ZrCl₃Br (Pmn2₁)
functional: r2SCAN+D3(BJ)
mean atomic volume: 33 Å³ per atom

PtFe2Pd (P4/mmm)
functional: TPSS
density of electronic states g(E) within roughly 0.4 eV on either side of the Fermi level: 0.728 states/eV per atom
electron spin polarization in an energy window around EF: -53.11 %
maximum spin magnetic moment on a single atom: 2.966 μB

intermetallic Rh₃Ir (Pm3̄m), +3% [001] uniaxial strain
functional: DFT-PBEsol
mean atomic volume: 14 Å³ per atom

Be₂Mg₃Se₅ (beryllium magnesium selenide) (R3m)
functional: MACE-MPA-0 (machine-learned potential)
remark: without LO-TO splitting
highest optical phonon frequency at Γ: 545 cm^-1

KInS₃ (potassium indium sulfide) (Cmc2₁)
functional: DFT-PBEsol
mean atomic volume: 25 Å³ per atom

CaO (F-43m)
functional: DD-r2SCANH
computed energy band gap: 6.3 eV
measured: CaO (Fm-3m): band gap 7.03 eV

Sc₆YBiO₁₂ (scandium yttrium bismuth oxide) (R3̄)
functional: HSEsol
wavenumber of the lowest-lying optical phonon at the Brillouin zone centre (negative if imaginary): 20.59 cm^-1

TlHgFCl₂ (P2₁/m)
functional: mTASK
computed energy band gap: 3.6 eV

intermetallic Au₂AgCuIn₂ (P4̄m2)
functional: DFT (r2SCAN)
wavenumber of the lowest-lying optical phonon at the Brillouin zone centre (negative if imaginary): 49.14 cm^-1

intermetallic ScMo₅ (C2/m), (001) biaxial strain, ε = -1.5%
functional: r2SCAN+SOC
density of electronic states g(E) within roughly 0.2 eV on either side of the Fermi level: 0.665 states/eV per atom
strain energy per atom: 9.290 meV per atom
mean in-plane stress (negative in compression): -6.205 GPa

SrRuTeO₆ (P312), under 20 GPa pressure
functional: TPSSh
magnetization M: 0.2 μ_B/atom

α-Bi₂O₃ (P2₁/c), under 15 GPa pressure
functional: DFT-PBEsol
static relative permittivity: 32
measured: Bi2O3 (P21/c) at ambient pressure: static permittivity 18.2 (298 K, at 2 MHz)